First-principles data

BEEF-vdW run on Zr2Co (I4/mcm) finished: lowest zone-centre optic mode frequency (negative when imaginary) = 83.26 cm⁻¹
TASK run on LiCa2PSe (P4/mmm) (remark: doubtful) finished: effective mass of electrons = 0.47 m0
DFT-PBEsol run on orthorhombic Ga3AlP3As (Amm2) finished: atomic volume = 20.8 A^3/atom
DFT-r2SCAN run on tetragonal BaPt2As (I-42d), pressurized to 1 GPa finished: theoretical E_gap = 0.00 eV
DFT-r2SCAN run on tetragonal NbAuAl (I4mm) finished: ρ0λ within the basal plane = 10.40 10⁻¹⁶ Ω m², ρλ figure of merit for c-axis transport = 26.67 10⁻¹⁶ Ω m²
DFT-PBEsol run on monoclinic Ca5P8 (C2/m) finished: ΔHf = -0.95 eV atom⁻¹
DFT-PBEsol run on tetragonal VAu4 (I4/mmm), under biaxial strain of +3% in the (001) plane finished: atomic volume = 16.4 A^3/atom
GW (G0W0 from HSE06) run on monoclinic AgZnGaS3 (Cm) finished: theoretical E_gap = 2.31 eV
DFT-PBEsol run on Cd5SSeTe3 (R3m) finished: atomic volume = 30.9 A^3/atom
DFT-r2SCAN run on CdInPS (R3m) finished: ΔHf = -0.57 eV atom⁻¹
DFT-PBEsol run on tetragonal YGaO2S (P4mm) finished: theoretical E_gap = 1.92 eV
SevenNet-0 (machine-learned potential) run on SrCuGe3 (I4mm) finished: atomic volume = 20.5 A^3/atom
DFT-PBEsol run on orthorhombic SrCa2Te3 (Immm) finished: average high-frequency dielectric constant = 6.643, long-wavelength refractive index n∞ averaged over polarisation directions = 2.577
DFT-r2SCAN run on tetragonal Co2Ni2GeSi (P4mm) finished: atomic volume = 11.6 A^3/atom
WC run on cubic VRuFe4 (F-43m) (remark: doubtful) finished: magnetic moment = 1.24 Bohr magnetons per atom
DFT-HSE06 run on tetragonal Co2HfGa (P4/mmm) finished: atomic volume = 13.4 A^3/atom
DFT-PBEsol run on triclinic ordered Mo0.5W0.5C (P-1) finished: avg. distance from Mo to its 5 NNs = 2.133 Å
DFT-HSE06 run on hexagonal CdZrAg (P63/mmc) finished: lowest zone-centre optic mode frequency (negative when imaginary) = 46.54 cm⁻¹
DFT-HSE06 run on hexagonal CaZn2Ga3 (P6/mmm) finished: incompressibility = 55 GPa
DFT-HSE06 run on monoclinic InAl4SbP4 (Cm) finished: HV (empirical estimate) = 6.537 GPa, longitudinal sound velocity vl (polycrystalline) = 6.334 km/s, polycrystalline transverse sound velocity = 3.580 km/s, Debye temperature (elastic) = 416.7 K
optB86b-vdW run on cubic NbRu2 (Fd-3m) finished: average DOS within approximately ±0.2 eV of the Fermi level = 1.238 states/eV per atom
DFT-r2SCAN run on tetragonal Sr4SbBiO (I4mm), same cell size and shape as Ba4SbBiO (remark: without LO-TO splitting) finished: highest optical phonon frequency at Γ = 299 cm⁻¹
r²SCAN+D3(BJ) run on trigonal La2S3 (P-3m1) (remark: without LO-TO splitting) finished: highest optical phonon frequency at Γ = 270 cm⁻¹
DD-PBE0 run on K2CaCd2Te4 (C2/m) finished: theoretical lowest direct band-gap energy E_dir = 2.317 eV
DFT-PBEsol run on triclinic Cu2CdSiSeSTe2 (P1) finished: ΔHf = -0.28 eV atom⁻¹
DFT-PBEsol run on rhombohedral Sr2AgAs (R-3m) finished: Debye temperature (elastic) = 189.3 K
DFT-PBEsol run on tetragonal Mg2CdZn2O5 (I-4m2) (remark: without LO-TO splitting) finished: highest optical phonon frequency at Γ = 609 cm⁻¹
HSE06+D3(BJ) run on rhombohedral Hf2PtSe6 (R-3) (remark: doubtful) finished: effective mass of electrons = 0.78 m0
DFT-HSE06 run on tetragonal FeTaO4 (I-4m2), under biaxial strain of -1.2% in the (001) plane finished: maximum first-shell Ta–neighbour separation r_max = 1.996 Å, (001) out-of-plane strain = 1.749 %
DFT-PBEsol run on tetragonal MgNb2Ni3 (P4/mmm), same cell size and shape as MgNb2Ir3 finished: lowest zone-centre optic mode frequency (negative when imaginary) = 74.72 cm⁻¹
DFT-PBEsol run on hexagonal HfCuGe (P63/mmc) finished: atomic volume = 15.6 A^3/atom
DFT-PBEsol run on monoclinic RbNaAg4Au2S4 (C2/m) (remark: doubtful: the cell and its end members may not have kept one structure) finished: mixing energy relative to RbAg2AuS2 and NaAg2AuS2 in the C2/m structure = 5.393 meV per atom